| compound | space group | case | theory | remark | result |
|---|---|---|---|---|---|
| Ba3YRhO6 | R-3c, no. 167 | holes | r2SCAN with spin–orbit coupling | The holes are so heavy that they may hop rather than move in bands, which the calculation assumes | Seebeck coefficient at 600 K (doping 1e+18 per cm³) 834 μV/K; Seebeck coefficient at 600 K (doping 1e+19 per cm³) 636 μV/K; Seebeck coefficient at 600 K (doping 1e+20 per cm³) 438 μV/K; Seebeck coefficient at 600 K (doping 1e+21 per cm³) 239 μV/K |
| Sc3GaC | Pm-3m, no. 221 | holes | HSE06 with spin–orbit coupling | - | Seebeck coefficient at 600 K (doping 1e+18 per cm³) -26 μV/K; Seebeck coefficient at 600 K (doping 1e+19 per cm³) -23 μV/K; Seebeck coefficient at 600 K (doping 1e+20 per cm³) 5 μV/K; Seebeck coefficient at 600 K (doping 1e+21 per cm³) 76 μV/K |
| CsTmS2 | R-3m, no. 166 | holes | r2SCAN with spin–orbit coupling | - | Seebeck coefficient at 600 K (doping 1e+18 per cm³) 656 μV/K; Seebeck coefficient at 600 K (doping 1e+19 per cm³) 459 μV/K; Seebeck coefficient at 600 K (doping 1e+20 per cm³) 271 μV/K; Seebeck coefficient at 600 K (doping 1e+21 per cm³) 131 μV/K |
| Na4P4O12·4H2O | P-1, no. 2 | electrons | r2SCAN with spin–orbit coupling | - | Seebeck coefficient at 600 K (doping 1e+18 per cm³) -505 μV/K; Seebeck coefficient at 600 K (doping 1e+19 per cm³) -309 μV/K; Seebeck coefficient at 600 K (doping 1e+20 per cm³) -132 μV/K |